- RbYS2 [#194]: DFT (PBEsol) (remark: without LO-TO splitting) top zone-centre optical mode 307 cm⁻¹
- Sc2SnSe4 [C2/m]: r2SCAN meta-GGA volume 27 Å³ per atom
- PdTeO4 [#15]: DFT (PBEsol) (remark: without LO-TO splitting) top zone-centre optical mode 673 cm⁻¹
- In3SiCN3 [#6]: r2SCAN+D4 theoretical band gap 1.1 eV
- Mo2RuIr5Al4 [I4/mmm]: optPBE-vdW density of electronic states g(E) within roughly 0.4 eV on either side of the Fermi level 0.346 states/eV per atom
- SrPbTi2O6 [#25]: DFT-LDA (remark: doubtful: it includes the strain energy of another functional's geometry) formation enthalpy -3.1 eV/atom
- Rb3SbF6 [#146]: PBEsol+D3 conduction-band effective mass 2.38 mₑ
- ordered Sn0.1Ge0.3Si0.6 [#119]: MACE-MPA-0 (machine-learned potential) formation enthalpy 0.1 eV/atom
- TiAsPS6 [#146]: r2SCAN+D3(BJ)-ATM harmonic mean of the directional hole effective masses 1.328 mₑ, alloy formation enthalpy from the R3 parent compounds TiP2S6 and TiAs2S6 4.486 meV/atom
- Pt6CdAg3 [#6], +2.25% biaxial strain in the (010) plane, other dimensions held: r2SCAN meta-GGA wavenumber of the lowest-lying optical phonon at the Brillouin zone centre (negative if imaginary) 29.51 cm⁻¹
- HfTeHI [#8]: SevenNet-l3i5+D3(BJ) (machine-learned potential) volume 21 Å³ per atom
- Pd4InGaAl4 [#12], -3% uniaxial strain along [001], other dimensions held: HSE06 hybrid DFT density of electronic states g(E) within roughly 0.2 eV on either side of the Fermi level 0.209 states/eV per atom, strain-induced change in total energy 10.11 meV/atom, σ (uniaxial, tension positive) -6.763 GPa